First-principles data

the reaction Al(CH3)2* → Al(CH3)* + CH3* on Mo(111) by harmonic transition-state theory on r2SCAN+rVV10//rev-vdW-DF2 (remark: the same calculation in rev-vdW-DF2 missed its lab check on barriers) → log10 of the forward rate constant in s⁻¹ at 200 °C 8.8, log10 of the forward rate constant in s⁻¹ at 300 °C 9.4, log10 of the forward rate constant in s⁻¹ at 400 °C 9.9, common logarithm of the rate constant of the back reaction in s⁻¹ per site, at 300 °C and unit coverages 8.3